Computed values

[HSE06 on r2SCAN geometries] aluminum antimonide (AlSb) (space group F-43m), Al-site Mg at the 30° Sb-core Shockley partial, Burgers vector 1/6⟨112⟩, line along ⟨110⟩, glide plane (111), core structure: glide set, with its core atoms paired along the line, one defect per 17.5 Å of line (remark: not checked against measurements): most stable charge state (at the core, Fermi level at mid-gap) = -1 e, most stable charge state (in the bulk, Fermi level at mid-gap) = -1 e
[r2SCAN on r2SCAN+rVV10 geometries] bare NiSi(010), in the setting Pnma, whose b is the shortest axis, reacted Sn(NMe2)4 (split into C6H18N3Sn (on Ni and Si) and C2H6N (on Si)), coverage 0.44 per nm² (remark: the thin slab distorts; the surface is metastable, as it has a lower form; other products may be lower): work function with the adsorbate = 3.79 eV
[binary-encounter-Bethe (BEB) theory on G0W0 levels//ωB97X-D3(BJ)] gaseous Ir(hfac)(cod), name: (1,5-cyclooctadiene)(hexafluoroacetylacetonato)iridium (remark: not checked against measurements): electron-impact ionization rate coefficient (Maxwellian electrons, kT = 2 eV) = 1.6e-15 m³/s, electron-impact ionization rate coefficient (Maxwellian electrons, kT = 3 eV) = 1e-14 m³/s, electron-impact ionization rate coefficient (Maxwellian electrons, kT = 5 eV) = 6e-14 m³/s, electron-impact ionization rate coefficient (Maxwellian electrons, kT = 10 eV) = 3e-13 m³/s
[PBEsol at r2SCAN's lattice] α-quartz silica, Sn atom occupying a Si lattice site next to a P atom occupying a Si lattice site (SnSi–PSi), charge state 0, C1 symmetry: mean distance from P to 4 O neighbours (for the defect's P) = 1.545 Å